DFT results

Crystal  System  Method  Remark  Result
monoclinic gallium oxide  W incorporated on the Ga sublattice, Ga_oct site, defect charge +3  HSE06  -  W–O interatomic distance (2 closest O neighbours) 1.84 Å; W–O bond-stretching stiffness for each of the 2 O atoms closest to W 20.8 eV/Å²; interatomic distance r(W–O) to the 3rd closest O atom 1.91 Å; W–O stretching force constant for the 3rd nearest O atom 11.7 eV/Å²; 4th shortest W–O interatomic distance 1.93 Å; W–O stretching force constant for the 4th nearest O atom 11.0 eV/Å²
amorphous SiO2 of ordinary density, built by bond switching  one triplet O2 molecule, at one cell's bottleneck, in a ring of 7 Si and 7 O atoms, centred 2.46 Å from the nearest atom of the undisturbed glass, closest contact O to O 2.52 Å  r2SCAN on r2SCAN+rVV10 geometries  the same calculation in r2SCAN+rVV10 missed its lab check on average over such films; the glass is a bond-switching model; the search can miss sites where the gas takes an electron or reacts; a structure isn't fully relaxed  diffusion energy barrier ΔE_diff (top of the easiest pathway through the glass, with the lowest-energy site as zero) 0.75 eV
bare Ru(0001) surface  ordered monolayer of the thiol C11H24S (R-SH → RS* + ½ H2, R = undecyl), grafting density 3.97 molecules/nm², 1 per simulation cell  r2SCAN+rVV10 on rev-vdW-DF2 geometries  not checked against measurements  energy of reaction per attached molecule starting from the unfunctionalised substrate and the gas (negative if downhill) -3.22 eV; bare-surface work function Φ0 5.17 eV
Si3N4 on GaN(1-100)  N atom (bonded to 3 Si at 1.75 to 1.79 Å; 4.7 Å into the amorphous Si3N4 from the interface) in a stack  PBEsol ΔSCF on HSE06 geometries  atoms' shifts narrowly missed their lab check; one small model of the interface; includes this model's interface dipole  N 1s binding energy shift relative to the average inside the GaN layer -0.15 eV; nitrogen 1s binding energy shift excluding final-state effects, measured from the average line inside the GaN -0.81 eV; final-state term of ΔEB(N 1s) relative to the mean line in the GaN interior 0.66 eV
amorphous InGaZnO₄ quenched at 3 K/ps  O atom (neighbours Ga at 1.94 Å (which has 5 O), Ga at 1.99 Å (5 O), Zn at 2.06 Å (4 O), In at 2.22 Å (6 O); H at 2.24 Å; 2.24 Å from the defect) at interstitial H (charge 0; as H on metal; nearest metals In at 2.0 Å, Ga at 2.1 Å, Ga at 2.7 Å, Ga at 2.7 Å and In at 2.8 Å)  HSE06 on r2SCAN geometries  a learned potential made the glass; the structure isn't a minimum in HSE06; this form is never the stable one in HSE06  ¹⁷O isotropic hfcc -15.1 MHz; principal ¹⁷O hyperfine coupling constant of smallest magnitude -1.1 MHz; ¹⁷O hyperfine principal value (intermediate in magnitude) -1.3 MHz; ¹⁷O hyperfine principal value (largest in magnitude) -42.9 MHz
rock salt AlN with Sc on 20.8% of the cation sites  stress-free, one quasi-random Al38Sc10N48 cell  LDA  the same calculation in r2SCAN+rVV10 missed its lab check  energy above the wurtzite phase 74.1 meV per formula unit
the gas-phase ligand exchange RuOF4 + SiH3N(CH3)2 → RuO(N(CH3)2)F3 + SiH3F  -  transition-state theory with Eckart tunneling on PW6B95-D3(BJ)//ωB97X-D3(BJ)  not checked against measurements; in ωB97M-V at 300 °C it's limited by collisions, so only an upper bound; overstated, as the saddle lies below the reactants  log10 rate constant (cm3 molecule-1 s-1, 100 °C, high-P limit) -9.5; log10 rate constant (cm3 molecule-1 s-1, 200 °C, high-P limit) -9.5; log10 rate constant (cm3 molecule-1 s-1, 300 °C, high-P limit) -9.4; log10 rate constant (cm3 molecule-1 s-1, 400 °C, high-P limit) -9.5
reaction of Ti(CH₃)Cl₃ with Si₂H₆ to form Ti(SiH₃)Cl₃ and SiH₃CH₃ in the gas phase  -  CCSD(T)//ωB97X-D3(BJ)  not checked against measurements  ΔH of reaction at 298 K 2.3 kJ mol⁻¹